Computed values

When a Zn atom (bonded to 3 O and 1 H; to 4 O without the defect; 1.85 Å from the defect) at interstitial H (charge -1; as H on metal; nearest metals Zn at 1.6 Å, Zn at 1.8 Å, Ga at 2.5 Å, Zn at 3.1 Å and In at 3.2 Å) in amorphous In-Ga-Zn oxide (In:Ga:Zn = 1:3:6) is calculated with LAK on r2SCAN geometries (remark: such values missed their lab check; a learned potential made the glass; usually not the lowest form at this charge), the ⁶⁷Zn quadrupolar coupling constant C_Q is 24.7 MHz.
We ran r2SCAN with semicore states on a Zn atom (bonded to 4 O at 1.91 to 2.04 Å) in amorphous Ga-Zn oxide (Ga:Zn = 1:5) (defect-free, quenched sample 4) (remark: such values missed their lab check; a learned potential made the glass) and found that its ⁶⁷Zn quadrupolar coupling constant C_Q is 22.7 MHz.
We ran LAK on r2SCAN geometries on a Zn atom (bonded to 4 O at 1.94 to 2.08 Å) in gallium zinc oxide (amorphous, 1 Ga per 1 Zn) (defect-free, quenched sample 3) (remark: such values missed their lab check; a learned potential made the glass) and found that its ⁶⁷Zn quadrupolar coupling constant C_Q is 13.3 MHz.
We ran r2SCAN with semicore states on a Zn atom (bonded to 4 O at 1.91 to 2.08 Å) in indium zinc oxide (amorphous, 1 In per 5 Zn) (defect-free, quenched sample 3) (remark: such values missed their lab check; a learned potential made the glass; the sign means little, as η is near 1) and found that its ⁶⁷Zn quadrupolar coupling constant C_Q is 16.1 MHz.
We ran LAK on r2SCAN geometries on a Zn atom (bonded to 4 O; to 5 O without the defect; 2.31 Å from the defect) at an O vacancy (charge 0; the missing O was bonded to 2 In and 1 Zn; nearest metals In at 2.0 Å, Zn at 2.3 Å, In at 2.6 Å, Zn at 2.6 Å and In at 3.0 Å) in amorphous In-Ga-Zn oxide (In:Ga:Zn = 2:1:3) (remark: such values missed their lab check; a learned potential made the glass; it may ionize in a larger cell) and found that its ⁶⁷Zn quadrupolar coupling constant C_Q is -21.3 MHz.